Calculated properties

r2SCAN meta-GGA gives CsSrRh4As4 (#123) a theoretical bandgap of 0.00 eV.
r2SCAN meta-GGA gives MgCo2AlSe4 (#82) a formation energy per atom of -0.73 eV/atom.
HSE06 hybrid DFT gives Li2CuO2 (#71) a HSE06 band gap of 3.47 eV.
r2SCAN+U predicts that Fe3AlO6 (#146) has a maximum local magnetic moment of 3.93 Bohr magnetons, a volume magnetization μ_0M of 0.60 T and a ferromagnetic stabilization energy relative to the lowest competing magnetic order of -163 meV per magnetic atom.
HSE06 hybrid DFT predicts that Ba2ZrSnO6 (#225) has a formation energy per atom of -2.86 eV/atom.
r2SCAN meta-GGA predicts that Ni3In2S2 (#166) has a formation energy per atom of -0.49 eV/atom.
HSEsol gives RbPbSb (#44) a theoretical smallest direct gap of 0.34 eV, a D_calc of 6.33 g/cm³ and an energy relative to competing phases of 21 meV per atom.
r2SCAN meta-GGA predicts that YCuP2 (#129) has a magnetization M of 0.00 μB/atom.